Calculated properties

At the HSE06 level, the Y_Hf-Zr_Hf associate in polar orthorhombic HfO2 (Pca21) (charge 0, spin 1/2, about C1 symmetry, nucleus: Hf with 7 O at 2.02 to 2.22 Å, 2.2 Å from the atom with the most spin) (remark: the electron may be partly the host's own; the isotropic part lacks core polarization) shows a Hf-177 isotropic HFCC of -22.4 MHz and a dipolar ¹⁷⁷Hf hyperfine coupling constant T (A∥ = a_iso + 2T) of -0.79 MHz.